Formula, Space group, Case, Theory, Result
Pt4GeSi3, Pm, "neutral C interstitial (C_i), periodic cell with 32 atoms", DFT (PBEsol), "near-Fermi-level density of states (DOS, window half-width ≈ 0.4 eV) 0.247 states/eV per atom"
GeSi7, C2/m, -, mBJ, calculated widest DOS gap near the Fermi level EF 1.339 eV; calculated HOMO-LUMO gap 1.339 eV
Si5C2Ge3, R3m, "neutral H interstitial (H_i), periodic cell with 30 atoms", revPBE, "near-Fermi-level density of states (DOS, window half-width ≈ 0.4 eV) 0.139 states/eV per atom"
Hf2Zr3NbN6, P3m1, "Ta atom occupying a Zr lattice site (Ta_Zr) (site 3 of 3), doped with 16.7% tantalum", DFT (PBEsol), unit-cell edge length a 3.095 angstrom; c-axis lattice parameter 16.35 angstrom; average distance from the impurity site to the 6 nearest atoms 2.220 angstrom; ΔV/V (per-atom volumes) -1.042 %